{"compound": "ZrNBr", "space_group": "Pmmn, #59", "method": "hybrid DFT (HSE06)", "calculated bandgap energy [eV]": 2.89}
{"compound": "BN", "space_group": "P6₃/mmc, #194", "experiment": "band gap 6.4 eV (hexagonal, approximate)", "method": "hybrid DFT (HSE06)", "calculated bandgap energy [eV]": 5.62}
{"compound": "RbTlMg2F6", "space_group": "Fm-3m", "method": "r²SCAN0", "calculated bandgap energy [eV]": 7.42}
{"compound": "LiAlC", "space_group": "F-43m", "method": "hybrid DFT (HSE06)", "E_f [eV per atom]": -0.17}
{"compound": "V₂ZnB₂", "space_group": "P6̄m2, #187", "method": "DFT (PBE)", "atomic volume [Å³/atom]": 10.8}
{"compound": "CuGaO₃", "space_group": "R3̄, #148", "method": "DFT (r2SCAN)", "atomic volume [Å³/atom]": 9.6}
{"compound": "K₂NiCl₆", "space_group": "Fm3̄m, #225", "method": "r²SCAN+rVV10", "E_f [eV per atom]": -1.29}
{"compound": "Ca₂ThHfO₆", "space_group": "P2₁/c, #14", "method": "DFT (r2SCAN)", "magnetization M [μB/atom]": 0.00}